Q: What does DFT-PBE give for MgCdZn2O4 (P1, No. 1) (P1 configuration, 73% heteroatomic pairs)?
A: The ΔEf is -1.62 eV/atom.

Task: estimate the PET-OMat-S (machine-learned potential) result for InBAsSb (Pmm2, No. 25) (remark: doubtful: it relaxed to a cell whose proportions differ from the given one's by over 8%).
Answer: ΔEf 0.27 eV/atom